Calculated properties

| Crystal | Symmetry | System | Theory | Remark | Result |
|---|---|---|---|---|---|
| 4H-SiC | - | W on the Si site (W_{Si}), 4H structure, k site of the Si sublattice, defect charge +2 | hybrid DFT (HSE06) | from a small supercell, whose images affect the defect strongly | interatomic separation r(W-C) for the 3 C atoms closest to W 1.95 Å; stretching force constant between tungsten and each of its 3 nearest carbon atoms 20.1 eV/Å²; d(W–C) for the 4th nearest C atom 1.96 Å; spring constant along the line from tungsten to the 4th closest carbon atom 19.0 eV/Å² |
| AlH(CH3)Br surface species on an Al3Ti(110) slab with aluminum termination | - | - | RPBE//rev-vdW-DF2 | the same calculation in rev-vdW-DF2 missed its lab check | ΔE_ads (negative for stable adsorption) -1.17 eV; formation energy relative to Al(s), HBr(g), CH4(g) and H2(g) -1.16 eV |
| aqueous cleavage of the Si-O bond of Si(OH)2(O⁻)-OSiH3 (a cluster model of SiO2 in an alkali) by F⁻ | - | 3 extra explicit H2O, [etchant] = 1 M, associative pathway | LC-ωPBE-D3(BJ)/SMD//B3LYP-D4 | this method missed its lab check; continuum solvation is poor at so high a charge | largest free energy barrier at 25 °C measured from the reactants or any preceding minimum 63.7 kJ/mol; log10 of the per-bond transition state theory rate in s⁻¹ at 25 °C in 1 M etchant 1.6 |
| uncovered (111) face of aluminum | - | Al atom (bonded to 3 Cl, and to Al of the surface) of intact adsorbed AlCl3, adsorbate coverage of 0.91 per nm² | r2SCAN+rVV10 | - | Al-Cl bond length (min) 2.11 Å; largest bond length d(Al–Cl) 2.24 Å; Al–Al(surface) bond distance 2.59 Å; vertical offset Δz from the highest non-H atom of the pre-adsorption surface 2.6 Å |
| gas-phase dissociation MoCp2Me2⁺ → MoCp2Me⁺ + CH3 | - | - | ωB97M-V//ωB97X-D3(BJ) | not checked against measurements; a ground state's spin is unsure | fragmentation energy at 0 K 1.83 eV |
| porous organosilicate glass (SiCOH) with two methyl groups to three Si (modelled as Si27C18O45H54) | - | one CH4 molecule, at one cell's lowest site, centred 2.55 Å from the nearest atom of the undisturbed glass, closest contact H to H 2.34 Å | r2SCAN on r2SCAN+rVV10 geometries | not checked against measurements; the glass is a bond-switching model | solution energy (relative to the free gas, negative if bound) -0.04 eV |
| the gas-phase dissociative electron attachment e⁻ + CrOBr2 → CrOBr⁻ + Br | - | - | PBE0-D3(BJ)//ωB97X-D3(BJ) | not checked against measurements | 0 K thermochemical limit for the reaction 0.98 eV |
| amorphous ternary oxide containing indium and zinc in a mole ratio of 1 to 3 | - | O atom (bonded to 2 In and 2 Zn; 3.18 Å from the defect) at an O vacancy holding one H (charge +1; as H on metal; the missing O was bonded to 2 In and 2 Zn; nearest metals Zn at 1.8 Å, In at 2.2 Å, In at 2.4 Å, Zn at 2.6 Å and Zn at 3.0 Å) | DFT (r2SCAN) | not checked against measurements; a learned potential made the glass; without the cell's charged background, about 0.2 eV higher per unit of positive charge; with the core hole its sign may differ | O 1s binding energy shift without final-state effects, relative to the O average in the defect-free film 0.57 eV; initial-state contribution to the O 1s binding energy shift, referenced to the same atom with no defect present 0.19 eV |
| bare (100) face of TiN | - | reaction NMe3 → C3H8N* + H* (by C-H scission, with the H going to the surface's N; NMe3 = trimethylamine), cell footprint 1.16 nm², gas pressure set to 10 Pa | transition-state theory on rev-vdW-DF2//r2SCAN+rVV10 | this method missed its lab check on sticking probabilities; with estimated vibrations | log10 of the surface reaction rate constant relative to the adsorbed state, k in s⁻¹, T = 250 °C -0.1 |
| 5-layer stack of WS2 in AbA BcB CbC BaB AbA stacking | - | sites labeled bottom to top, uppercase for anions and lowercase for cations | HSE06 on r2SCAN+rVV10 geometries | not checked against measurements | energy of the conduction band bottom at K with the top-side vacuum level set to zero -3.898 eV; wavefunction weight on layer 1 from the bottom at the conduction band edge Ec 100 %; wavefunction weight on layer 2 from the bottom at the conduction band edge Ec 0.00 %; wavefunction weight on layer 3 from the bottom at the conduction band edge Ec 0.00 %; wavefunction weight on layer 4 from the bottom at the conduction band edge Ec 0.00 %; wavefunction weight on layer 5 from the bottom at the conduction band edge Ec 0.00 % |
| amorphous InGaZnO4 of low density (5.53 g/cm³) | - | O atom (bonded to 2 Ga and 1 Zn; 3.38 Å from the defect) at interstitial H (charge -1; as a hydroxyl; nearest metals Zn at 2.4 Å, Zn at 2.4 Å, Ga at 2.5 Å, In at 2.9 Å and Ga at 2.9 Å) | DFT (r2SCAN) | not checked against measurements; a learned potential made the glass; metals trap two of the electrons, and in HSE06 such forms are almost never as stable as charge +1; includes a lasting rearrangement of the glass; without the cell's charged background, about 0.2 eV higher per unit of positive charge; with the core hole its sign may differ | O 1s binding energy shift without final-state effects, relative to the O average in the defect-free film -0.29 eV; initial-state contribution to the O 1s binding energy shift, referenced to the same atom with no defect present -0.45 eV |
| gaseous Se(NH2)(NEtMe) | - | name: amido(ethylmethylamido)selenium | B2GP-PLYP-D3(BJ)//ωB97X-D3(BJ) | not checked against measurements; the ion is at best metastable | adiabatic ionization energy (AIE) 7.26 eV; adiabatic electron affinity EA_ad (anion fragments into a weakly bound complex) -0.18 eV; vertical detachment energy of the anion (weakly bound fragments) 2.05 eV |
| Mg-doped m-Hf0.5Zr0.5O2 (P21/c), 3.12 cat% Mg, with 1.56% compensating O vacancies | - | stress-free, Zr16Hf15MgO63 SQS supercell, one configuration | DFT-LDA | not checked against measurements | pseudocubic short-axis length 5.073 Å; intermediate pseudocubic lattice parameter 5.151 Å; max(apc, bpc, cpc) 5.230 Å |
| solid Ti(C17H29)(C7H7) (C17H29 has SMILES CC(C)c1c[c-](C(C)C)c(C(C)C)c1C(C)C, C7H7 has SMILES C1=CC=C[CH-]C=C1) | - | molecular crystal, space group P21/c, 4 formula units per primitive cell, hypothetical packing copied from the Zr analogue | r2SCAN+rVV10//rev-vdW-DF2 | the same calculation in rev-vdW-DF2 missed its lab check on differences between like compounds | static-lattice sublimation energy 139.2 kJ/mol; latent heat of sublimation at 298 K, estimated by subtracting 2RT from the static energy 134.2 kJ/mol |
| model 2 of the a-SiO2/a-InGaZnO4 interface with a nearby O vacancy and added F | - | z = 5.7 Å into amorphous SiO2, with z = 0 at interface 1 | HISS | one site in one model; one charge is only metastable; the same calculation in HSE06 missed its lab check | Et − Ev (+1/0), a-InGaZnO4 4.29 eV |
| an adlayer of atomic Rh on Rh(211) | - | 1.07 nm² cell | rev-vdW-DF2 | not checked against measurements | E_f per adsorbate at 0.9 nm⁻² (average, referenced to bulk Rh) 0.40 eV; E_f per adsorbate at 5.6 nm⁻² (average, referenced to bulk Rh) 0.02 eV; E_f per adsorbate at 11.2 nm⁻² (average, referenced to bulk Rh) 0.02 eV; E_f per adsorbate at 16.9 nm⁻² (average, referenced to bulk Rh) 0.02 eV |
| gas-phase ion-pair formation e⁻ + TaO(OMe) → TaO⁻ + OCH3⁺ (rearranged) + e⁻ | - | - | PBE0-D3(BJ)//ωB97X-D3(BJ) | not checked against measurements | 0 K thermochemical limit for the reaction 10.99 eV |
| Ti3SiC2 | No. 194 | Ru on the Si site (Ru_{Si}) | DFT (r2SCAN) | - | Bader charge on Ru -1.19 e; magnetic moment on the Ru atom 0.0 μ_B; relaxation volume ΔV_rel 6.2 Å³; shortest Ru-Si interatomic distance 2.71 Å; shortest Ru-Ti interatomic distance 2.76 Å |
| single copper adatom on suspended monolayer MoSe2 (1H polytype) without defects | - | at the site where it adsorbs | r2SCAN+rVV10 | this method missed its lab check | distance of the atom from the monolayer mid-plane 2.87 Å |
| Cu | No. 225 | freestanding 1.57-nm-diameter nanowire oriented along the [110] direction, temperature 300 K, axial current flow, 43 atoms in the 1D unit cell | PBEsol on rescaled r2SCAN geometries | not checked against measurements | ballistic conductance Gb 28.6 G₀; area-specific ballistic conductance G_bal/A 1.15 ×10¹⁵ S/m²; Sharvin conductance per unit area relative to the bulk value 0.971; conductivity relative to bulk at the same constant relaxation time 0.870 |
| Mg-Ge co-doped wurtzite AlN with 16.7% Mg and 16.7% Ge on the cation sites | - | stress-free, Al32Mg8Ge8N48 SQS supercell, one configuration | DFT (r2SCAN) | - | c-axis longitudinal speed of sound under open-circuit conditions 9.92 km s⁻¹ |
| amorphous InGaZnO_x (In/Ga/Zn molar ratio 3/1/1) | - | O atom (bonded to 2 Ga and 1 Zn; 3.70 Å from the defect) at interstitial H (charge -1; as a hydroxyl; nearest metals Ga at 2.5 Å, In at 2.7 Å, In at 3.0 Å, In at 3.0 Å and In at 3.3 Å) | DFT (r2SCAN) | not checked against measurements; a learned potential made the glass; it may ionize in a larger cell; metals trap two of the electrons, and in HSE06 such forms are almost never as stable as charge +1; includes a lasting rearrangement of the glass; without the cell's charged background, about 0.2 eV higher per unit of positive charge; with the core hole its sign may differ | O 1s binding energy shift without final-state effects, relative to the O average in the defect-free film 0.03 eV; initial-state contribution to the O 1s binding energy shift, referenced to the same atom with no defect present -0.01 eV |
| Ga2O3 in the amorphous phase | - | O atom (bonded to 3 Ga; 3.17 Å from the defect) at interstitial H (charge +1; as a hydroxyl; nearest metals Ga at 2.3 Å, Ga at 2.3 Å, Ga at 2.8 Å, Ga at 2.8 Å and Ga at 3.2 Å) | HSE06 on r2SCAN geometries | such values missed their lab check; a learned potential made the glass | NQCC C_Q for ¹⁷O 5.87 MHz |
| L10 GaTi | No. 123 | DFT-r2SCAN optimised crystal structure | LAK | - | average Fermi velocity 5.26 ×10⁵ m/s |
| OH-terminated α-cristobalite SiO2(101), 4.9 single SiOH/nm² | - | reaction O-SiCl3* + H → O-SiCl2* + HCl (ligand's removal by a hydrogen atom; following O-H* + SiCl4 → O-SiCl3* + HCl; the grafted Si is bonded to one O of the surface), in-plane supercell area 1.63 nm² | RPBE//r2SCAN+rVV10 | not checked against measurements | adsorption energy before reaction (negative if bound) 0.07 eV; energy change on going from the separated reactants to the separated products -0.07 eV; ΔE_rxn from the separated reactants to the adsorbed products, prior to desorption 0.02 eV; energy cost of desorbing the gaseous product from the surface -0.09 eV |
| the aqueous cleavage of the Si-O bond of Si(OSiH3)2(OH)-OSiH3 (a cluster model of SiO2) by OH⁻ with N(CH3)4⁺ | - | 3 further explicit waters, etchant at 1 mol/L, its parts already together, associative path | LC-ωPBE-D3(BJ)/SMD//B3LYP-D4 | this method missed its lab check; the change with temperature is unreliable | log10 of the Eyring rate constant per bond (s⁻¹) at 80 °C and 1 M preassociated etchant 2.8 |
| [Ga(C2H3O2)(OH)(H2O)4]⁺(aq) | - | octahedral, singlet, ligand bound by 1 carboxyl O; ligand, in any protonation state: acetate | ωB97M-V/SMD//B3LYP-D4 with no outer waters | - | IAO net charge q(Ga) 1.33 e; intrinsic atomic orbital charge on the acetate ligand -0.54 e; IAO charge per coordinated H2O (avg.) 0.19 e; q_IAO(OH ligand) -0.56 e; charge of the most positive hydrogen atom in the intrinsic atomic orbital basis 0.444 e |
| amorphous In-Ga-Zn oxide (In:Ga:Zn = 2:2:1) | - | H atom (of a hydroxyl; nearest O at 0.972 and 2.03 Å; its O has Ga at 1.88 Å (which has 4 O), In at 2.13 Å (5 O)) at interstitial H (charge -1; as a hydroxyl; nearest metals Ga at 2.3 Å, In at 2.7 Å, Ga at 2.9 Å, In at 2.9 Å and Ga at 2.9 Å) | DFT (r2SCAN) | such values missed their lab check, which had only other elements; a learned potential made the glass; metals trap two of the electrons, and in HSE06 such forms are almost never as stable as charge +1 | C_Q(²H) 0.278 MHz; asymmetry parameter of the nuclear quadrupole interaction 0.08 |
| aqueous conversion of [Ce(HO2)2(H2O)5]⁺ (distorted tricapped trigonal prismatic, doublet, ligand bound by 2 O and 2 OH, protonated at coordinated O ×2) to [Ce(HO2)2(H2O)5]⁺ (dodecahedral, doublet, ligand bound by 2 O and 1 OH, protonated at O and coordinated O) | - | ligand, in any protonation state: peroxide | LC-ωPBE-D3(BJ)/SMD//B3LYP-D4 with no outer waters | not checked against measurements | standard free energy change ΔG° at 25 °C 11.0 kJ/mol |
| NbSi2 | P6222 | antisite disorder, long-range order parameter 0.50, where 1 is ordered and 0 random | DFT (PBEsol) | the lattice partly rebuilt itself on relaxing; not fully relaxed | typical nearest-neighbor distance d(Nb–Nb) 2.93 Å; typical separation of Nb from its nearest Si neighbour 2.57 Å; typical nearest-neighbor distance d(Si–Si) 2.47 Å |
| CrB4 | No. 58 | crystal structure from r2SCAN, cell edges c, a, b in order of increasing length | hybrid DFT (HSE06) | - | average Fermi velocity 5.03 ×10⁵ m/s |
| H2O/C54-TiSi2(001) adsorption system with a bare substrate | - | molecular adsorption, coverage 0.64 nm⁻² | rev-vdW-DF2 | the thin slab distorts; the surface is metastable, as it has a lower form | shortest O-Ti bond length between adsorbate and surface 2.22 Å |